Formula  Symmetry  Case  Theory  Remark  Surface energy [J/m2]
Ti3CuO (titanium copper oxide)  Cmcm, #63  (010) facet  r2SCAN  -  2.03
In2Ru2O7  Fd-3m  (211) surface  r2SCAN  may be polar  1.56
(10-12) MgSb4Te7 surface  P-3m1, #164  -  r2SCAN+rVV10  -  0.46
TmTi2Pd9  P4/mmm  (112) surface  r2SCAN  -  1.90